Compound  System  Theory  Remark  Intrinsic switching field from the maximum slope of the energy path, forward [MV/cm]  Backward-switching intrinsic Ec, from the steepest gradient of the energy–polarization path [MV/cm]
HfO2 in the polar orthorhombic Pca2_1 structure with Sc replacing 6.25% of the cations and O vacancies on 1.56% (compensating) and 1.56% (uncompensated) of the O sites  fully relaxed, one Hf30Sc2O62 SQS, uniform shift-across (SA) switching path through Pbcm, O passing through the cation planes  PBEsol  the same calculation in r2SCAN+rVV10 missed its lab check; real films switch at far lower fields  18.4  17.6
charge-compensated Y/Sc co-doped polar orthorhombic Hf0.5Zr0.5O2 (Pca2_1) with Y on 6.25% and Sc on 6.25% of cation sites and vacancies on 3.12% of O sites  fully relaxed, one Hf14Zr14Y2Sc2O62 SQS, uniform shift-across (SA) switching path through Pbcm, O passing through the cation planes  PBEsol  the same calculation in r2SCAN+rVV10 missed its lab check; the polar phase is strongly distorted; real films switch at far lower fields  24.8  23.2
charge-compensated La/Sc co-doped polar orthorhombic Hf0.5Zr0.5O2 (Pca2_1) with La on 3.12% and Sc on 3.12% of cation sites and vacancies on 1.56% of O sites  fully relaxed at zero stress, one Hf15Zr15LaScO63 special quasirandom structure, uniform switching path that exchanges the polar and spacer layers  PBEsol  the same calculation in r2SCAN+rVV10 missed its lab check; another path to the same state is lower; real films switch at far lower fields  16.2  13.5
zinc- and zirconium-codoped wurtzite AlN, with 25% and 25% of cation sites occupied, respectively  zero stress, single Al24Zn12Zr12N48 SQS, homogeneous polarization switching via the nonpolar h-BN-like phase  PBEsol  the same calculation in r2SCAN+rVV10 missed its lab check; real films switch at far lower fields  12.1  12.8
Si-alloyed polar Pca2₁ ZrO2 with Si on 6.25% of cation sites  (111)-oriented film at -1% epitaxial strain, biaxial, one Zr30Si2O64 special quasirandom structure, uniform switching in which polar layers become spacers and vice versa  PBEsol  the same calculation in r2SCAN+rVV10 missed its lab check; real films switch at far lower fields  6.6  10.5
Mg-substituted wurtzite Al0.75Sc0.25N, 12.5% on cation sites, with 4.17% of N sites vacant to compensate  zero stress, single Al30Sc12Mg6N46 SQS, homogeneous polarization switching via the nonpolar h-BN-like phase  r2SCAN  the same calculation in r2SCAN+rVV10 missed its lab check; real films switch at far lower fields  13.9  6.4
Ce-alloyed polar Pca2₁ ZrO2 with Ce on 3.12% of cation sites  fully relaxed at zero stress, one Zr31CeO64 special quasirandom structure, uniform switching path that exchanges the polar and spacer layers  r2SCAN+rVV10  this method missed its lab check; real films switch at far lower fields  9.8  9.9
polar Pca2₁ Hf0.5Zr0.5O2 containing Ca on 3.12% of cation sites together with compensating O-site vacancies on 1.56% of O sites  fully relaxed at zero stress, one Zr16Hf15CaO63 special quasirandom structure, uniform switching path that exchanges the polar and spacer layers  r2SCAN  the same calculation in r2SCAN+rVV10 missed its lab check; another path to the same state is lower; real films switch at far lower fields  14.2  10.1
charge-compensated Gd/Sc co-doped polar orthorhombic Hf0.5Zr0.5O2 (Pca2_1) with Gd on 6.25% and Sc on 6.25% of cation sites and vacancies on 3.12% of O sites  fully relaxed, one Hf14Zr14Gd2Sc2O62 SQS, uniform shift-across (SA) switching path through Pbcm, O passing through the cation planes  LDA  the same calculation in r2SCAN+rVV10 missed its lab check; the polar phase is strongly distorted; real films switch at far lower fields  17.3  23.1
wurtzite Al0.75Sc0.25N with In on 2.08% of the cation sites  stress-free, one quasi-random Al35Sc12InN48 cell, uniform polarization reversal through the layered hexagonal structure  r2SCAN  the same calculation in r2SCAN+rVV10 missed its lab check; real films switch at far lower fields  19.4  18.4
polar o-ZrO2 co-doped on the cation sublattice with Y (6.25%) and Ta (6.25%)  ε = -2% (biaxial), (001) film, Zr28Y2Ta2O64 SQS supercell, uniform P reversal, oxygen moving across the cation planes via a Pbcm structure  PBEsol  the same calculation in r2SCAN+rVV10 missed its lab check; real films switch at far lower fields  15.3  15.5
wurtzite Al0.75Sc0.25N with B on 8.33% of the cation sites  (0001) film at -3% biaxial strain, one quasi-random Al32Sc12B4N48 cell, uniform polarization reversal through the layered hexagonal structure  PBEsol  the same calculation in r2SCAN+rVV10 missed its lab check; real films switch at far lower fields  30.2  31.1
charge-compensated Gd/Ce co-doped polar orthorhombic HfO2 (Pca2_1) with Gd on 6.25% and Ce on 3.12% of cation sites and vacancies on 1.56% of O sites  zero stress, single Hf29Gd2CeO63 SQS, homogeneous polarization switching via the tetragonal phase  r2SCAN  the same calculation in r2SCAN+rVV10 missed its lab check; real films switch at far lower fields  14.1  10.2
wurtzite ZnO with Mg on 33.3% of the cation sites  (0001) film at +3% biaxial strain, one quasi-random Zn32Mg16O48 cell, uniform polarization reversal through the layered hexagonal structure  r2SCAN  the same calculation in r2SCAN+rVV10 missed its lab check; real films switch at far lower fields  9.8  9.8
wurtzite GaN with charge-compensating vacancies on 2.08% of cation sites and 2.08% of N sites  unstressed, Ga47N47 simulation cell, collective (uniform) polarization switching through a layered hexagonal intermediate structure  LDA  the same calculation in r2SCAN+rVV10 missed its lab check; real films switch at far lower fields  40.1  39.9
gadolinium-doped wurtzite Al0.83Sc0.17N (2.08% of cation sites)  zero stress, single Al39Sc8GdN48 SQS, homogeneous polarization switching via the nonpolar h-BN-like phase  r2SCAN+rVV10  this method missed its lab check; real films switch at far lower fields  21.3  21.5
wurtzite AlN with Sc on 16.7% of the cation sites, with the dopants filling whole columns along c  stress-free, Al40Sc8N48 cell, uniform polarization reversal through the layered hexagonal structure  r2SCAN+rVV10  this method missed its lab check; real films switch at far lower fields  23.9  23.9
charge-compensated Al/Ce co-doped polar orthorhombic Hf0.5Zr0.5O2 (Pca2_1) with Al on 6.25% and Ce on 3.12% of cation sites and vacancies on 1.56% of O sites  fully relaxed at zero stress, one Zr15Hf14Al2CeO63 special quasirandom structure, uniform switching path that exchanges the polar and spacer layers  r2SCAN  the same calculation in r2SCAN+rVV10 missed its lab check; real films switch at far lower fields  10.0  8.6
charge-compensated Al/Ti co-doped polar orthorhombic HfO2 (Pca2_1) with Al on 12.5% and Ti on 6.25% of cation sites and vacancies on 3.12% of O sites  fully relaxed, one Hf26Al4Ti2O62 SQS, uniform shift-across (SA) switching path through Pbcm, O passing through the cation planes  PBEsol  the same calculation in r2SCAN+rVV10 missed its lab check; the polar phase is strongly distorted; real films switch at far lower fields  15.4  14.1
ytterbium-doped wurtzite GaN (33.3% of cation sites)  zero stress, single Ga32Yb16N48 SQS, homogeneous polarization switching via the nonpolar h-BN-like phase  PBEsol  the same calculation in r2SCAN+rVV10 missed its lab check; real films switch at far lower fields  20.5  20.5
gadolinium-doped wurtzite Ga0.75Sc0.25N (8.33% of cation sites)  zero stress, single Ga32Sc12Gd4N48 SQS, homogeneous polarization switching via the nonpolar h-BN-like phase  r2SCAN+rVV10  this method missed its lab check; real films switch at far lower fields  22.2  21.5
Pca2₁ ZrO2 with 12.5% La on cation sites and 6.25% F on anion sites  fully relaxed, one Zr28La4O60F4 SQS, uniform shift-across (SA) switching path through Pbcm, O passing through the cation planes  LDA  the same calculation in r2SCAN+rVV10 missed its lab check; real films switch at far lower fields  15.6  13.5
polar orthorhombic (Pca21) HfO2 with Ce on 12.5% of the cation sites  stress-free, one quasi-random Hf28Ce4O64 cell, uniform polarization reversal through the tetragonal structure  PBEsol  the same calculation in r2SCAN+rVV10 missed its lab check; real films switch at far lower fields  13.8  13.2
HfO2 in the polar orthorhombic Pca2_1 structure doped with Sn at 6.25% of cation sites and containing uncompensated O vacancies at 1.56% of O sites  fully relaxed, one Hf30Sn2O63 SQS, uniform shift-across (SA) switching path through Pbcm, O passing through the cation planes  r2SCAN+rVV10  this method missed its lab check; real films switch at far lower fields  15.8  16.5
polar orthorhombic (Pca21) Hf0.5Zr0.5O2 with N on 3.12% of the anion sites and compensating vacancies on 1.56% of the O sites  stress-free, one quasi-random Hf16Zr16O61N2 cell, uniform polarization reversal with the polar and spacer layers swapping roles  r2SCAN+rVV10  this method missed its lab check; real films switch at far lower fields  12.5  9.0
polar orthorhombic (Pca21) HfO2 with Ce on 6.25% of the cation sites  (111) film at -1% biaxial strain, one quasi-random Hf30Ce2O64 cell, uniform polarization reversal with the polar and spacer layers swapping roles  r2SCAN  the same calculation in r2SCAN+rVV10 missed its lab check; another path to the same state is lower; real films switch at far lower fields  12.4  12.4
erbium-doped wurtzite AlN (41.7% of cation sites)  zero stress, single Al28Er20N48 SQS, homogeneous polarization switching via the nonpolar h-BN-like phase  LDA  the same calculation in r2SCAN+rVV10 missed its lab check; real films switch at far lower fields  12.7  15.3
lanthanum-doped wurtzite Al0.75Sc0.25N (16.7% of cation sites)  ε = 0% (biaxial), (0001) film, Al28Sc12La8N48 SQS supercell, collective wurtzite-to-wurtzite inversion via the layered-hexagonal geometry  r2SCAN  the same calculation in r2SCAN+rVV10 missed its lab check; real films switch at far lower fields  27.4  29.5
polar Pca2₁ ZrO2 containing Ca on 3.12% of cation sites together with compensating O-site vacancies on 1.56% of O sites  ε = +1% (biaxial), (111) film, Zr31CaO63 SQS supercell, uniform P reversal, oxygen moving across the cation planes via a Pbcm structure  r2SCAN+rVV10  this method missed its lab check; real films switch at far lower fields  16.1  14.5
polar Pca2₁ HfO2 containing In on 18.8% of cation sites together with compensating O-site vacancies on 4.69% of O sites  fully relaxed at zero stress, one Hf26In6O61 special quasirandom structure, uniform switching path that exchanges the polar and spacer layers  r2SCAN  the same calculation in r2SCAN+rVV10 missed its lab check; real films switch at far lower fields  7.0  4.1
ZrO2 in the polar orthorhombic Pca2_1 phase  biaxial strain -2% in the (001) film plane, domain-wall-free switching along the path that swaps polar and spacer layers  LDA  the same calculation in r2SCAN+rVV10 missed its lab check; real films switch at far lower fields  11.0  11.0
polar o-Hf0.5Zr0.5O2 co-doped on the cation sublattice with Lu (3.12%) and Ta (3.12%)  zero stress, single Hf15Zr15LuTaO64 SQS, homogeneous polarization switching via the tetragonal phase  r2SCAN  the same calculation in r2SCAN+rVV10 missed its lab check; real films switch at far lower fields  14.1  13.9